Task: estimate the optB88-vdW//rev-vdW-DF2 result for Si3H8(ads) → SiH3SiHSiH3(ads) + H(ads) on WSi2(112) (tetragonal, Si termination, O precoverage 12.9 nm⁻²) (surface cell area 1.24 nm²) (remark: the same calculation in rev-vdW-DF2 missed its lab check on clean surfaces' barriers; the surface itself rearranges; may include a further rebuilding of the surface).
Answer: reverse Ea relative to isolated adsorbed products 1.48 eV and transition-state energy referenced to the vapor-phase reactant 0.34 eV

Q: What does r²SCAN on HSE06 geometries give for C on O's site next to Ta on Hf's site in monoclinic HfO2 (P21/c) (charge -2, spin 1/2, on the O site with 4 Hf at a mean 2.20 Å, about C1 symmetry, nucleus: O with 3 Hf at 2.13 to 2.24 Å and 1 Ta at 2.20 Å, 2.2 Å from the atom with the most spin) (remark: in a test radical the isotropic part was over 25% off the all-electron value)?
A: The isotropic part of the ¹⁷O hyperfine tensor is -3.94 MHz and the electron–nuclear dipolar coupling constant T for ¹⁷O (A∥ = A_iso + 2T) is -4.53 MHz.

Task: estimate the LAK on r²SCAN geometries result for an O atom (bonded to 1 In and 2 Ga; 3.52 Å from the defect) at interstitial H (charge -1; as H on metal; nearest metals Ga at 1.5 Å, Ga at 2.6 Å, Ga at 2.7 Å, In at 2.8 Å and Ga at 3.1 Å) in amorphous In-Ga oxide (In:Ga = 1:5) (remark: such values missed their lab check; a learned potential made the glass; usually not the lowest form at this charge; includes a lasting rearrangement of the glass).
Answer: ¹⁷O QCC (C_Q) 3.61 MHz

Task: estimate the DD-PBE0 on HSE06 geometries result for palladium on the zirconium site in monoclinic zirconium(IV) oxide (charge -3, spin 1/2, about C1 symmetry, nucleus: Zr with 7 O at 2.06 to 2.32 Å, 2.93 Å from the atom with the most spin) (remark: not checked against measurements).
Answer: CQ(⁹¹Zr) 18.9 MHz

Q: What does RPBE on rescaled rev-vdW-DF2 geometries give for diffusion of subsurface H toward the Ru(10-11) surface (most weakly bound atom of a 15.1 atoms/nm² H adlayer (10 per cell), the rest remaining adsorbed, from its most stable site at a depth of 2.15–4.3 Å to its most stable subsurface site within 2.15 Å of the surface) (remark: not checked against measurements; not the effective barrier, as the route passes a lower minimum that would trap the atom)?
A: The ETS − EIS without zero-point energy is 0.55 eV.

Task: estimate the PBEsol at r²SCAN's lattice result for Si on Hf's site next to Ta on Hf's site in HfZrO4 (Pc) (polar orthorhombic phase, Hf and Zr in alternate (001) planes, charge +1, C1 symmetry).
Answer: average distance between the defect Si atom and 4 neighboring O atoms 1.688 Å

Q: What does ωB97M-V with measured sublimation enthalpies give for the reaction Ir(hfac)(CO)2(g) + 5/2 N2H4(g) → Ir(s) + 2 CO2(g) + 5 HCN(g) + 6 HF(g) (hfac: hexafluoroacetylacetonate) (remark: this method missed its lab check)?
A: The enthalpy change of the reaction at 298 K is -0.37 eV.

Q: What does r²SCAN give for Ta at the Ir(111)/TiN(111) coincidence interface with N-terminated TiN (1 solute per 1.02 nm², 16:13 surface unit cell match, twist angle 13.9°, TiN strain 0.8% and 0.8%) (remark: this method missed its lab check; an idealized interface, with no sites tried inside the TiN)?
A: The Rice-Wang change in work of separation per solute atom, solute on the TiN fracture surface (negative if embrittling) is 1.67 eV and the change in ideal work of separation per unit area on solute segregation, solute remaining on the TiN surface is 0.26 J/m^2.